Simulation summary

1. solution-phase reaction HF + Hf(OH)₃(NHHfF₃) → HfF₄ + Hf(OH)₃(NH₂) (solvent: water), non-ionized species at 1 mol·L⁻¹ in pure water, solvent not modeled explicitly: ωB97M-V/SMD//B3LYP-D4 (remark: checked against only a few measurements; the continuum hydrates HF too weakly) Gibbs free energy of reaction at 25 °C -99.7 kJ/mol, electronic reaction energy -88.9 kJ/mol
2. solution-phase reaction H₂O₂ + Hf(OH)₃(OHfF₃) → HfF₃(OOH) + Hf(OH)₄ (solvent: water), non-ionized species at 1 mol·L⁻¹ in pure water, solvent not modeled explicitly: r2SCAN-D4/SMD//B3LYP-D4 (remark: checked against only a few measurements) Gibbs free energy of reaction at 25 °C 6.1 kJ/mol
3. the aqueous reaction HCl + Zn(OH)(TeH)(H2O)2 → ZnCl(OH)(H2O)2 + TeH2, undissociated molecules at 1 mol/L in pure water, no explicit solvent: r2SCAN-D4/SMD//B3LYP-D4 (remark: checked against only a few measurements) Gibbs free energy of reaction at 25 °C -35.0 kJ/mol
4. solution-phase reaction NH₂OH + SiH(SiH₃)(OSiH₃)₂ → Si(ONH₂)(SiH₃)(OSiH₃)₂ + H₂ (solvent: water), non-ionized species at 1 mol·L⁻¹ in pure water, solvent not modeled explicitly: ωB97M-V/C-PCM//B3LYP-D4 (remark: checked against only a few measurements) Gibbs free energy of reaction at 25 °C -86.2 kJ/mol
5. solution-phase reaction NH₂OH + GeH₃(GeH₃) → GeH₂(GeH₃)(ONH₂) + H₂ (solvent: water), non-ionized species at 1 mol·L⁻¹ in pure water, solvent not modeled explicitly: ωB97M-V/C-PCM//B3LYP-D4 (remark: checked against only a few measurements) Gibbs free energy of reaction at 25 °C 9.4 kJ/mol
6. solution-phase reaction HOCl + GeH₂(OH)(GeH₃) → HCl + GeH₂(OH)(OGeH₃) (solvent: water), non-ionized species at 1 mol·L⁻¹ in pure water, solvent not modeled explicitly: ωB97M-V/C-PCM//B3LYP-D4 (remark: checked against only a few measurements) Gibbs free energy of reaction at 25 °C -285.5 kJ/mol
7. solution-phase reaction SiHF(SiH₃)₂ + NH₂OH → SiHF(ONH₂)(SiH₃) + SiH₄ (solvent: water), non-ionized species at 1 mol·L⁻¹ in pure water, solvent not modeled explicitly: DLPNO-CCSD(T)/CBS//B3LYP-D4 plus ωB97M-V/SMD solvation (remark: checked against only a few measurements) Gibbs free energy of reaction at 25 °C -97.5 kJ/mol
8. the aqueous reaction HF + SiF3(CH2F) → CH3F + SiF4, undissociated molecules at 1 mol/L in pure water, no explicit solvent: LC-ωPBE-D3(BJ)/SMD//B3LYP-D4 (remark: checked against only a few measurements; the continuum hydrates HF too weakly) Gibbs free energy of reaction at 25 °C -127.6 kJ/mol
9. conversion of HCl + Sn(OH)(CH₃)₂(OSn(OH)₂(CH₃)) to SnCl(OH)(CH₃)₂ + Sn(OH)₃(CH₃) in water, non-ionized species at 1 mol·L⁻¹ in pure water, solvent not modeled explicitly: r2SCAN-D4/SMD//B3LYP-D4 (remark: checked against only a few measurements) Gibbs free energy of reaction at 25 °C -76.8 kJ/mol
10. aqueous reaction H3PO4 + In(OH)2(NHInF(OH)(H2O))(H2O) → P(O)(OH)2(OInF(OH)(H2O)) + In(OH)2(NH2)(H2O), non-ionized species at 1 mol·L⁻¹ in pure water, solvent not modeled explicitly: DLPNO-CCSD(T)/CBS//B3LYP-D4 plus ωB97M-V/SMD solvation (remark: checked against only a few measurements) Gibbs free energy of reaction at 25 °C -37.4 kJ/mol
11. solution-phase reaction HCl + Ge(OH)₂(GeH₃)(OGeH₃) → GeH₃(OH) + GeCl(OH)₂(GeH₃) (solvent: water), non-ionized species at 1 mol·L⁻¹ in pure water, solvent not modeled explicitly: ωB97M-V/C-PCM//B3LYP-D4 (remark: checked against only a few measurements) Gibbs free energy of reaction at 25 °C -33.8 kJ/mol
12. conversion of HCl + Al(NH₂)₂(NH₃)(NHAl(NH₂)₂(NH₃)) to AlCl(NH₂)₂(NH₃) + Al(NH₂)₃(NH₃) in water, non-ionized species at 1 mol·L⁻¹ in pure water, solvent not modeled explicitly: ωB97M-V/SMD//B3LYP-D4 (remark: checked against only a few measurements) Gibbs free energy of reaction at 25 °C -100.2 kJ/mol, electronic reaction energy -89.2 kJ/mol
13. reaction between H₃PO₄ and Sn(OH)₃(OSnF(OH)₂) forming SnF(OH)₂(OP(O)(OH)₂) and Sn(OH)₄ in aqueous solution, non-ionized species at 1 mol·L⁻¹ in pure water, solvent not modeled explicitly: LC-ωPBE-D3(BJ)/SMD//B3LYP-D4 (remark: checked against only a few measurements) Gibbs free energy of reaction at 25 °C -7.0 kJ/mol
14. solution-phase reaction CH₃C(O)OOH + Si(NH₂)₃(SiH₃) → CH₃COOH + Si(NH₂)₃(OSiH₃) (solvent: water), non-ionized species at 1 mol·L⁻¹ in pure water, solvent not modeled explicitly: r2SCAN-D4/SMD//B3LYP-D4 (remark: checked against only a few measurements) Gibbs free energy of reaction at 25 °C -530.0 kJ/mol
15. the aqueous reaction HF + Si(OH)(GeH3)2(SiH3) → SiF(OH)(GeH3)(SiH3) + GeH4, undissociated molecules at 1 mol/L in pure water, no explicit solvent: ωB97M-V/SMD//B3LYP-D4 (remark: checked against only a few measurements; the continuum hydrates HF too weakly) Gibbs free energy of reaction at 25 °C -119.0 kJ/mol, electronic reaction energy -110.1 kJ/mol
16. aqueous reaction Si(CH3)2(OSiH3)(C(CH3)3) + HF → SiF(CH3)2(C(CH3)3) + SiH3(OH), non-ionized species at 1 mol·L⁻¹ in pure water, solvent not modeled explicitly: LC-ωPBE-D3(BJ)/SMD//B3LYP-D4 (remark: checked against only a few measurements; the continuum hydrates HF too weakly) Gibbs free energy of reaction at 25 °C -32.7 kJ/mol
17. reaction H₂O + Al(OH)₂(OAlCl₂(H₂O))(H₂O) → AlCl₂(OH)(H₂O) + Al(OH)₃(H₂O) in water, non-ionized species at 1 mol·L⁻¹ in pure water, solvent not modeled explicitly: r2SCAN-D4/SMD//B3LYP-D4 (remark: checked against only a few measurements) Gibbs free energy of reaction at 25 °C 43.0 kJ/mol
18. solution-phase reaction Br₂ + Zn(OH)(TeH)(H₂O)₂ → TeHBr + ZnBr(OH)(H₂O)₂ (solvent: water), non-ionized species at 1 mol·L⁻¹ in pure water, solvent not modeled explicitly: DLPNO-CCSD(T)/CBS//B3LYP-D4 plus ωB97M-V/SMD solvation (remark: checked against only a few measurements) Gibbs free energy of reaction at 25 °C -166.0 kJ/mol
19. aqueous reaction HOCl + H14Si9 (SMILES [SiH2]1[SiH]2[SiH2][SiH]3[SiH2][SiH]1[SiH2][SiH]3[SiH2]2) → HCl + H14OSi9 (SMILES O[Si]12[SiH2][SiH]3[SiH2][SiH]([SiH2][SiH]1[SiH2]3)[SiH2]2), non-ionized species at 1 mol·L⁻¹ in pure water, solvent not modeled explicitly: PBE0-D3(BJ)/SMD//B3LYP-D4 (remark: checked against only a few measurements) Gibbs free energy of reaction at 25 °C -305.5 kJ/mol